Computed values

## wolframite-type NiWO4, +2% isotropic strain within the (001) plane
TASK results
remark: not the ground state
magnetization M: 0.33 μ_B/atom

## orthorhombic Sr2MnO3 in Immm, +1% [010] uniaxial strain, lateral dimensions fixed
LDA results
magnetization M: 0.58 μ_B/atom

## rhombohedral MnCN2 in R-3m
AM05 results
magnetization M: 0.00 μ_B/atom

## cubic MnAl in Pm-3m
HSE06 results
magnetization M: 1.84 μ_B/atom

## monoclinic Fe2Sb2O7 in C2/m, keeping the Fe2As2O7 lattice
rMS-RPBEl results
magnetization M: 0.75 μ_B/atom

## tetragonal Ba2MoCuN in P4/mmm
HSE06 results
magnetization M: 0.41 μ_B/atom

## cubic Co3PdMn4 in Im-3m
PBEsol results
magnetization M: 2.13 μ_B/atom

## cubic GdPdSb in F-43m
r²SCAN results
magnetization M: 2.33 μ_B/atom

## matlockite-type GdOCl
DD-RSH-CAM results
magnetization M: 2.33 μ_B/atom

## rhombohedral CoNi2Ag in R-3m
PBEsol results
magnetization M: 0.74 μ_B/atom

## Co3CuAl2 in P4mm
AM05 results
magnetization M: 0.40 μ_B/atom

## orthorhombic CoNiAgIr in Pmm2
MS-B86bl results
magnetization M: 0.83 μ_B/atom

## NbMoSe2Te2 in P3m1
HSE12s results
magnetization M: 0.16 μ_B/atom

## monoclinic Sr2MnZnO2Te2 in Cm
PBEsol results
magnetization M: 0.00 μ_B/atom

## cubic Na2Rh in Fm-3m, under an applied pressure of 1 GPa
r²SCAN results
magnetization M: 0.34 μ_B/atom

## cubic Er2CuAu in Fm-3m
HSE06 results
magnetization M: 1.52 μ_B/atom